First-principles data

| formula | space group | method | formation energy [eV per atom] |
|---|---|---|---|
| LiNbO3-type zinc metagermanate | R3c | r²SCAN | -1.73 |